Computed values

bare Cu(111) slab, reaction RuO4 → RuO3* + O* at a full inhibitor layer of (dimethylamino)dimethyl(octyl)silane (bound by SiMe2(nOct)(NMe2) → SiC12H28N* + ½ H2; 1.3 per nm²), 1.48 nm² surface unit cell, gas-phase pressure of 10 Pa by transition-state theory on r2SCAN+rVV10 (remark: not checked against measurements; with estimated vibrations) -> Arrhenius activation energy of the reaction from the adsorbed state (250 °C) 0.92 eV, log10 of the prefactor of the reaction from the adsorbed state in s⁻¹ (250 °C) 13.2, log10 of the rate constant of the reaction from the adsorbed state in s⁻¹ (250 °C) 4.3, log10 of the reverse rate constant in s⁻¹ (250 °C) 11.5, log10 of the forward rate per site in s⁻¹, ignoring the reverse reaction (250 °C) 4.0
amorphous HfO2 with 6.7 OH per nm², reaction O-H* + Hf(NMe2)4 → O-Hf(NMe2)3* + HNMe2 (Hf(NMe2)4 = tetrakis(dimethylamido)hafnium) at a full inhibitor layer of acetylacetone (enol) (bound by Hacac + OH* → C5H7O2* + H2O; 3.3 per nm²), less one molecule per cell,, 1.19 nm² cell, gas at 10 Pa by transition-state theory on HSE06-D3(BJ)//r2SCAN+rVV10 (remark: not checked against measurements; a surface atom is drawn up, over an unknown barrier; an unconfirmed saddle; one patch of a glass that a learned potential made; with estimated vibrations) -> Arrhenius activation energy of the reaction from the adsorbed state (250 °C) 1.44 eV, log10 of the rate constant of the reaction from the adsorbed state in s⁻¹ (250 °C) -5.0, log10 of the reverse rate constant in s⁻¹ (250 °C) 5.6, log10 of the reaction probability per collision (250 °C) -17.3
amorphous SiO2 with 4.1 OH per nm², reaction [CH3O3S]* + Hf(NMe2)4 → NMe2* + [CH3O3S]Hf(NMe2)3 (Hf(NMe2)4 = tetrakis(dimethylamido)hafnium) at a full inhibitor layer of methanesulfonic acid (bound by MeSO3H + OH* → CH3SO3* + H2O; 3.4 per nm²), 1.45 nm² cell, gas at 10 Pa by transition-state theory on HSE06-D3(BJ)//r2SCAN+rVV10 (remark: not checked against measurements; an unconfirmed saddle; one patch of a glass that a learned potential made; the slab has a lower form; with estimated vibrations) -> Arrhenius activation energy of the reaction from the adsorbed state (250 °C) 0.87 eV, log10 of the rate constant of the reaction from the adsorbed state in s⁻¹ (250 °C) 4.8, log10 of the reverse rate constant in s⁻¹ (250 °C) -1.7, log10 of the reaction probability per collision (250 °C) -9.8
wurtzite CoO(0001) with 5.7 bridging OH per nm² (a model of native cobalt oxide), reaction Ru(EtCp)2 → C14H17Ru* + H* (by C-H scission; Ru(EtCp)2 = bis(ethylcyclopentadienyl)ruthenium) at a full inhibitor layer of butanethiol (bound by BuSH + OH* → C4H9S* + H2O; 5.7 per nm²), 1.40 nm² surface unit cell, gas-phase pressure of 10 Pa by transition-state theory on rev-vdW-DF2//r2SCAN+rVV10 (remark: not checked against measurements; from a constrained structure, not a true saddle; this method nearly closes the oxide's gap; with estimated vibrations) -> Arrhenius activation energy of the reaction from the adsorbed state (250 °C) 6.63 eV, log10 of the rate constant of the reaction from the adsorbed state in s⁻¹ (250 °C) -50.7, log10 of the reaction probability per collision (250 °C) -65.7
amorphous Si3N4 with 4.3 NH2 and 4.3 NH per nm², reaction N-H* + Ti(NMe2)4 → N-Ti(NMe2)3* + HNMe2 (Ti(NMe2)4 = tetrakis(dimethylamido)titanium) at a full inhibitor layer of acetic acid (bound by AcOH + NH2* → C2H3O2* + NH3; 4.3 per nm²), less one molecule per cell,, 1.16 nm² cell, gas at 10 Pa by transition-state theory on r2SCAN+rVV10 (remark: not checked against measurements; from a constrained structure, not a true saddle; its edge-sharing tetrahedra may be unusually reactive; one patch of a glass that a learned potential made; the slab has a lower form; with estimated vibrations) -> Arrhenius activation energy of the reaction from the adsorbed state (250 °C) 0.88 eV, log10 of the prefactor of the reaction from the adsorbed state in s⁻¹ (250 °C) 10.9, log10 of the rate constant of the reaction from the adsorbed state in s⁻¹ (250 °C) 2.4, log10 of the reverse rate constant in s⁻¹ (250 °C) 9.5, log10 of the reaction probability per collision (250 °C) -9.1
bare Ru(0001) slab, reaction Si(nPr)Cl3 → SiC3H7Cl* + Cl* + Cl* (in which further bonds part too; Si(nPr)Cl3 = trichloro(propyl)silane), 1.01 nm² surface unit cell, gas-phase pressure of 10 Pa by transition-state theory on optB88-vdW//r2SCAN+rVV10 (remark: r2SCAN+rVV10 missed its lab check on sticking probabilities) -> Arrhenius activation energy of the reaction from the adsorbed state (250 °C) 0.43 eV, log10 of the rate constant of the reaction from the adsorbed state in s⁻¹ (250 °C) 8.3, log10 of the reaction probability per collision (250 °C) -1.3
amorphous Al2O3 with 7.2 OH/nm², reaction O-H* + MoCl5 → O-MoCl4* + HCl at a full inhibitor layer of iodoethane (bound by EtI + H* → C2H5* + HI; 4.5 per nm²), 1.11 nm² surface unit cell, gas-phase pressure of 10 Pa by transition-state theory on r2SCAN+rVV10 (remark: not checked against measurements; from a constrained structure, not a true saddle; one patch of a glass that a learned potential made; the slab has a lower form; with estimated vibrations) -> Arrhenius activation energy of the reaction from the adsorbed state (400 °C) 1.60 eV, log10 of the prefactor of the reaction from the adsorbed state in s⁻¹ (400 °C) 13.2, log10 of the rate constant of the reaction from the adsorbed state in s⁻¹ (400 °C) 1.2, log10 of the reaction probability per collision (400 °C) -9.2
bare Co(0001) slab, reaction [C6H5N]H* + MoO2Cl2 → [C6H5N]MoO2Cl* + HCl at a full inhibitor layer of aniline (bound by aniline → C6H6N* + ½ H2; 2.0 per nm²), 1.47 nm² surface unit cell, gas-phase pressure of 10 Pa by transition-state theory on optB88-vdW//r2SCAN+rVV10 (remark: not checked against measurements; from a constrained structure, not a true saddle; with estimated vibrations) -> Arrhenius activation energy of the reaction from the adsorbed state (400 °C) 0.60 eV, log10 of the rate constant of the reaction from the adsorbed state in s⁻¹ (400 °C) 8.7, log10 of the reverse rate constant in s⁻¹ (400 °C) 6.0, log10 of the reaction probability per collision (400 °C) -0.1
TiN(111), with a full layer of O in the places of the next N, and H on one O in three, reaction O-H* + AlMe3 → O-AlMe2* + CH4 (AlMe3 = trimethylaluminium), 0.93 nm² cell, gas at 10 Pa by transition-state theory on optB88-vdW//r2SCAN+rVV10 (remark: r2SCAN+rVV10 missed its lab check on sticking probabilities) -> Arrhenius activation energy of the reaction from the adsorbed state (250 °C) 0.10 eV, log10 of the rate constant of the reaction from the adsorbed state in s⁻¹ (250 °C) 12.0, log10 of the reverse rate constant in s⁻¹ (250 °C) 4.1, log10 of the reaction probability per collision (250 °C) 0.0
bare W(110), reaction AlEt3 → AlEt2* + Et* (AlEt3 = triethylaluminium) at a full inhibitor layer of (dimethylamino)trimethylsilane (bound by SiMe3(NMe2) → SiC5H14N* + ½ H2; 2.0 per nm²), less one molecule per cell,, 1.48 nm² cell, gas at 10 Pa by transition-state theory on rev-vdW-DF2//r2SCAN+rVV10 (remark: not checked against measurements; with estimated vibrations) -> Arrhenius activation energy of the reaction from the adsorbed state (250 °C) 0.28 eV, log10 of the rate constant of the reaction from the adsorbed state in s⁻¹ (250 °C) 10.3, log10 of the reverse rate constant in s⁻¹ (250 °C) 10.2, log10 of the forward rate per site in s⁻¹, ignoring the reverse reaction (250 °C) 4.3
Si(100)-2×1:Cl, with a single Cl on every dimer atom, reaction SiCl4 → SiCl3* + Cl* (opening one of the surface's Si-Si bonds), 1.18 nm² surface unit cell, gas-phase pressure of 10 Pa by transition-state theory on HSE06-D3(BJ)//r2SCAN+rVV10 (remark: r2SCAN+rVV10 missed its lab check on sticking probabilities) -> Arrhenius activation energy of the reaction from the adsorbed state (250 °C) 3.77 eV, log10 of the rate constant of the reaction from the adsorbed state in s⁻¹ (250 °C) -24.2, log10 of the reverse rate constant in s⁻¹ (250 °C) -3.3, log10 of the forward rate per site in s⁻¹, ignoring the reverse reaction (250 °C) -33.2
monoclinic ZrO2(-111), hydroxylated (4.5 bridging OH per nm²), reaction O-H* + MoOF4 → O-MoOF3* + HF, 1.33 nm² surface unit cell, gas-phase pressure of 10 Pa by transition-state theory on ωB97M-V//r2SCAN+rVV10 (remark: r2SCAN+rVV10 missed its lab check on sticking probabilities; a lower path may exist; includes a rearrangement of the surface) -> Arrhenius activation energy of the reaction from the adsorbed state (250 °C) 0.85 eV, log10 of the rate constant of the reaction from the adsorbed state in s⁻¹ (250 °C) 4.7
amorphous TiO2 with 4.1 OH per nm², reaction O-H* + Ru(chd)(CO)3 → O-Ru(CO)3(chd·H)* (Ru(chd)(CO)3 = tricarbonyl(1,3-cyclohexadiene)ruthenium), 1.46 nm² cell, gas at 10 Pa by transition-state theory on optB88-vdW//r2SCAN+rVV10 (remark: r2SCAN+rVV10 missed its lab check on sticking probabilities; one patch of a glass that a learned potential made) -> Arrhenius activation energy of the reaction from the adsorbed state (250 °C) 0.81 eV, log10 of the rate constant of the reaction from the adsorbed state in s⁻¹ (250 °C) 4.2, log10 of the reverse rate constant in s⁻¹ (250 °C) 5.2, log10 of the forward rate per site in s⁻¹, ignoring the reverse reaction (250 °C) -0.1
bare C54-TiSi2(001) slab, reaction Hf(NMe2)4 → C8H23HfN4* + H* (by C-H scission; Hf(NMe2)4 = tetrakis(dimethylamido)hafnium) at a full inhibitor layer of aniline (bound by aniline → C6H6N* + H*; 4.5 per nm²), 1.57 nm² surface unit cell, gas-phase pressure of 10 Pa by transition-state theory on optB88-vdW//r2SCAN+rVV10 (remark: not checked against measurements; a higher saddle may lie on the way; the inhibitors move aside, over an unknown barrier; the slab has a lower form; with estimated vibrations) -> Arrhenius activation energy of the reaction from the adsorbed state (250 °C) 2.83 eV, log10 of the rate constant of the reaction from the adsorbed state in s⁻¹ (250 °C) -19.1, log10 of the reverse rate constant in s⁻¹ (250 °C) 1.7, log10 of the reaction probability per collision (250 °C) -31.3
amorphous Ta2O5 with 4.7 OH/nm², reaction Mo(CO)6 → Mo(CO)5* + CO, 1.27 nm² surface unit cell, gas-phase pressure of 10 Pa by transition-state theory on ωB97M-V//r2SCAN+rVV10 (remark: r2SCAN+rVV10 missed its lab check on sticking probabilities; one patch of a glass that a learned potential made; the slab has a lower form) -> Arrhenius activation energy of the reaction from the adsorbed state (250 °C) 1.24 eV, log10 of the rate constant of the reaction from the adsorbed state in s⁻¹ (250 °C) 1.1, log10 of the reverse rate constant in s⁻¹ (250 °C) 6.4, log10 of the reaction probability per collision (250 °C) -9.0
Cu2O(100) with 5.6 bridging OH per nm² (a model of copper's native oxide), reaction O-H* + RuO4 → O-RuO3(OH)*, 1.43 nm² cell, gas at 10 Pa by transition-state theory on optB88-vdW//r2SCAN+rVV10 (remark: r2SCAN+rVV10 missed its lab check on sticking probabilities; a lower path may exist; a structure isn't fully relaxed; an electron probably moves on adsorption; its electronic state is in doubt; the path was followed in a higher electronic state) -> Arrhenius activation energy of the reaction from the adsorbed state (250 °C) 0.91 eV, log10 of the rate constant of the reaction from the adsorbed state in s⁻¹ (250 °C) 3.7, log10 of the forward rate per site in s⁻¹, ignoring the reverse reaction (250 °C) 3.6
NH2/OH/NH-terminated amorphous Si2N2O (1.7, 3.4 and 3.4 groups/nm², respectively), reaction N-H* + BCl3 → N-BCl2* + HCl, 1.18 nm² surface unit cell, gas-phase pressure of 10 Pa by transition-state theory on ωB97M-V//r2SCAN+rVV10 (remark: r2SCAN+rVV10 missed its lab check on sticking probabilities; includes a surface proton's move; its edge-sharing tetrahedra may be unusually reactive; one patch of a glass that a learned potential made; the slab has a lower form; with estimated vibrations) -> Arrhenius activation energy of the reaction from the adsorbed state (250 °C) 0.72 eV, log10 of the rate constant of the reaction from the adsorbed state in s⁻¹ (250 °C) 6.3
OH-terminated disordered RuO2 layer on Ru(0001) at 3.8 OH/nm², modelling native ruthenium oxide, reaction O-H* + Hf(NMe2)4 → O-Hf(NMe2)3* + HNMe2 (Hf(NMe2)4 = tetrakis(dimethylamido)hafnium) at a full inhibitor layer of (dimethylamino)trimethylsilane (bound by SiMe3(NMe2) + H* → SiC3H9* + C2H7N; 2.5 per nm²), 1.57 nm² surface unit cell, gas-phase pressure of 10 Pa by transition-state theory on optB88-vdW//r2SCAN+rVV10 (remark: not checked against measurements; a surface atom is drawn up, over an unknown barrier; from a constrained structure, not a true saddle; its electronic state is in doubt; one patch of a glass that a learned potential made; the top may be a constrained point on the way into the layer; with estimated vibrations) -> Arrhenius activation energy of the reaction from the adsorbed state (250 °C) 1.11 eV, log10 of the rate constant of the reaction from the adsorbed state in s⁻¹ (250 °C) -0.7, log10 of the reverse rate constant in s⁻¹ (250 °C) 0.9, log10 of the reaction probability per collision (250 °C) -12.0
bare Mo(110) slab, reaction [C6H5N]H* + Hf(NMe2)4 → [C6H5N]Hf(NMe2)3* + HNMe2 (Hf(NMe2)4 = tetrakis(dimethylamido)hafnium) at a full inhibitor layer of aniline (bound by aniline → C6H6N* + ½ H2; 2.6 per nm²), 1.54 nm² surface unit cell, gas-phase pressure of 10 Pa by transition-state theory on rev-vdW-DF2//r2SCAN+rVV10 (remark: not checked against measurements; with estimated vibrations) -> Arrhenius activation energy of the reaction from the adsorbed state (250 °C) 1.37 eV, log10 of the rate constant of the reaction from the adsorbed state in s⁻¹ (250 °C) -4.0, log10 of the reverse rate constant in s⁻¹ (250 °C) 1.9, log10 of the reaction probability per collision (250 °C) -16.9
amorphous InGaZnO4 with 6.9 OH/nm², reaction HfCl4 → HfCl3* + Cl* at a full inhibitor layer of (dimethylamino)trimethylsilane (bound by SiMe3(NMe2) + H* → SiC3H9* + C2H7N; 3.4 per nm²), less one molecule per cell,, 1.16 nm² surface unit cell, gas-phase pressure of 10 Pa by transition-state theory on ωB97M-V//r2SCAN+rVV10 (remark: not checked against measurements; from a constrained structure, not a true saddle; one patch of a glass that a learned potential made; the slab has a lower form; the top may be a constrained point on the way into the layer; with estimated vibrations) -> Arrhenius activation energy of the reaction from the adsorbed state (250 °C) 0.05 eV, log10 of the rate constant of the reaction from the adsorbed state in s⁻¹ (250 °C) 11.6, log10 of the reverse rate constant in s⁻¹ (250 °C) -2.6, log10 of the forward rate per site in s⁻¹, ignoring the reverse reaction (250 °C) 3.5